Q: What does DFT (r2SCAN) give for Al$_7$GaTe$_3$Se$_3$S$_2$ (Pm, no. 6) (remark: doubtful: it includes the strain energy of another functional's geometry)?
A: The enthalpy of mixing ΔH$_{mix}$ from the Pm end members Ga$_8$Te$_3$Se$_3$S$_2$ and Al$_8$Te$_3$Se$_3$S$_2$ is -5.960 meV per atom.